Compound  Symmetry  System  Functional  Remark  N(E) within ~0.4 eV of E_F [states/eV per atom]
Nb1 S8 Ta1 W2  P1  -1% biaxial strain parallel to (100)  vdW-DF2  doubtful: the average over energy may be far from the value at the Fermi level itself, and can even change the other way  0.421